r2SCAN meta-GGA run on LaRh₂Y (Amm2, #38) finished: product of resistivity and electron mean free path along the least favourable axis = 54.4 ×10⁻¹⁶ Ω m²
r2SCAN meta-GGA run on Zr2Co (Immm) finished: product of resistivity and electron mean free path along the least favourable axis = 27.5 ×10⁻¹⁶ Ω m²